| Formula | Symmetry | Case | experiment | Theory | Result |
|---|---|---|---|---|---|
| Sc3ZnAl7Ge | Cmcm, #63 | - | - | r²SCAN | ħω_p (r²SCAN) 3.82 eV; 300 K resistivity of 8-nm-wide square nanowires calculated with the r²SCAN functional 22.1 μΩ-cm; phonon-limited resistivity at 77 K from the Ziman formula (r2SCAN) 1.71 μΩ-cm; τ_Drude (300 K, r2SCAN) 19.7 fs; phonon-limited temperature coefficient of resistivity α (r2SCAN, 300 K) 0.394 % per K; resistivity ratio of the least conductive to the most conductive direction at the r2SCAN level 7.72 |
| ordered Ge0.5Si0.5 | R-3m, #166 | - | Ge0.5Si0.5 (alloy, amorphous): optical gap = 1.43 eV (film, hydrogenated a-Si,Ge:H, about 50 at.% Ge, magnetron sputtered, Tauc plot) | HSE06 | calculated band gap E_g 1.0 eV |
| NaRhGeO4 | P4_122, #91 | - | - | r²SCAN | density 5.52 g cm⁻³; E_compound − E_competing phases -6 meV/atom; cohesive energy per atom 4.67 eV per atom |
| LiC5 | C2/m, #12 | spin-orbit: if heavy | - | r²SCAN | logarithmic average phonon frequency ω_log 84.8 meV; London magnetic penetration depth of the defect-free crystal (r2SCAN plus any SOC correction) 38 nm; r2SCAN superconducting coherence length in the clean limit, including any spin-orbit correction 508 nm; relative spread of the superconducting gap over the Fermi surface (r2SCAN, with any SOC correction) 12 %; product λ⟨ω²⟩ of EPC constant and mean square phonon frequency in r2SCAN, with any SOC correction 6873 meV² |
| Po3Se4 | R-3m, #166 | - | - | r²SCAN+rVV10 | density 8.07 g cm⁻³; E_compound − E_competing phases 90 meV/atom; cohesive energy per atom 2.57 eV per atom; total density of states (TDOS) at E_F 0.54 per eV per atom |
| SrCaHgGe | P4/nmm | - | - | r²SCANh | calculated band gap E_g 0.3 eV |
| Ba3MgTe2S3 (10-10) | P-62m, #189 | - | - | r²SCAN+rVV10 | surface formation energy 0.4 J/m2 |
| Na2SrCaHg2Bi2 | I-42d, #122 | temperature: 300, bands: hse06, carriers: holes, doping: 19 | - | phonons at Γ and the response to a field (r²SCAN+rVV10) | low-frequency dielectric constant used as input to AMSET 36.8; effective polar-optical-phonon (POP) energy 12 meV |
| Ag5CdSi | P4/mmm, #123 | - | - | r²SCAN | modulus of rigidity (G) 27 GPa; tensile modulus 74 GPa |
| WAlB MAB phase (170) | - | - | - | GGA-PBEsol | work function φ 4.5 eV |
| Sr4Ir6O19 | I23, #197 | - | - | r²SCAN | sulfurization energy using H2S -5.81 eV per H₂S |
| Fe2Co3 | I4/mmm, #139 | - | - | GGA-PBEsol | intrinsic (phonon-limited) resistivity along the easy transport direction at 300 K 2.43 μΩ-cm; mean current spin polarization ⟨P⟩ (e-ph scattering only) 96 %; unsigned mean current spin polarisation with phonon scattering alone 96 %; maximum spin polarization of the phonon-limited current over all directions 97 % |
| Ba2SrAl2O6 | R-3m, #166 | temperature: 600 | - | Boltzmann equation in PET-MAD, on a structure that the potential relaxed and DFT didn't | phonon ⟨Γ/ω⟩ at 600 K (MLIP, BTE) 10.60 % |
| TaNbSiTe4 | P2_1/c, #14 | - | - | r²SCAN+rVV10 | atomic volume 26 Å³ per atom |
| CaIrP | P2_13, #198 | - | - | r²SCAN | calculated band gap E_g 0.0 eV |
| Li3SmAt6 | C2/m, #12 | wavelength: 193 | - | HSE06 with independent particles | linear absorption coefficient at a wavelength of 193 nm from HSE06 hybrid-functional bands 98.24 per μm; ε_∞ (HSE06-IPA) 4.82; Abbe number from the HSE06 band structure 13.4 |
| LiCuO2 | C2/m, #12 | - | - | r²SCAN+U | atomic volume 9 Å³ per atom |
| Mg2AsN3 | Cmc2_1, #36 | - | - | r²SCAN | calculated Kane energy at the minimum direct band gap 3.95 eV |
| LaTe3 | Cmcm, #63 | - | - | r²SCAN+rVV10 | net magnetic moment μ 0.0 μB/atom |
| PbSn3Se4 | P2_1/m, #11 | temperature: 900, bands: hse06, carriers: electrons, doping: 19 | - | strained cells' stresses (r²SCAN+rVV10) | P-wave modulus M as provided to AMSET 55 GPa |
| CaBeSi | P4/nmm | temperature: 300 | - | Boltzmann equation in PET-MAD, on a structure that the potential relaxed and DFT didn't | average phonon thermal conductivity at 300 K from Boltzmann transport with an ML potential 7.81 W/m-K; largest principal value of the lattice thermal conductivity tensor at 300 K (machine learning interatomic potential, phonon BTE) 9.23 W/m-K; Boltzmann-transport lattice thermal conductivity κ_l along the poorest-conducting direction at 300 K from a machine-learned force field 4.96 W/m-K; ratio of maximum to minimum directional lattice thermal conductivity at 300 K from the Boltzmann transport equation with a machine learning interatomic potential 1.86; directionally averaged lattice thermal conductivity κ_L of the isotopically pure crystal at 300 K from the phonon BTE with an ML potential 7.92 W/m-K; phonon ⟨Γ/ω⟩ at 300 K (MLIP, BTE) 2.89 % |
| TiO2 | Pbcn, #60 | - | TiO2 (rutile, P42/mnm): shear modulus = 113.6 GPa (298 K), Young's modulus = 290 GPa | r²SCAN | modulus of rigidity (G) 108 GPa; tensile modulus 279 GPa |
| HgIn2Se4 | P-42m, #111 | - | - | r²SCAN+rVV10 | modulus of rigidity (G) 16 GPa; tensile modulus 43 GPa |
| LiAgPb | P6_3/mmc, #194 | - | - | r²SCAN | net magnetic moment μ 0.0 μB/atom |